Sc2BiSbS6 (Cm, #8), with the lattice vectors of Sc2BiSbSe6
functional: r2SCAN+rVV10+SOC
direction-averaged hole mass mh (harmonic mean): 0.698 m0

IrCo4Ag (P3m1)
functional: r²SCAN
a-axis lattice constant: 2.628 Å
lattice constant c: 12.67 Å
density: 11.74 g/cc
average distance from each atom to its closest neighbor: 2.478 Å

Y2Mn3CoSi4 (P-4m2, #115)
functional: r²SCAN
remark: doubtful
atomic volume: 16 A^3/atom

ZnSiSe (P3m1, #156), with the lattice vectors of ZnGeSe
functional: LDA
theoretical energy band gap: 0.0 eV

HfTiZr2O2 (Pm, #6), Pm ordering, 46% unlike pairs
functional: PBEsol
atomic volume: 15 A^3/atom

In2Ga2ZnCuO8 (Pm, #6), +2% uniaxial strain parallel to [010]
functional: MS0
magnetic moment: 0.1 Bohr magnetons per atom

C5H8N4O4 (Cc, #9), at a pressure of 2 GPa
functional: rVV10
electron effective mass m*: 3.75 m0

Cu2MoCl6 (R-3, #148), biaxially strained by +0.75% in the (0001) plane
functional: r2SCAN+D3(BJ)
magnetic moment: 0.2 Bohr magnetons per atom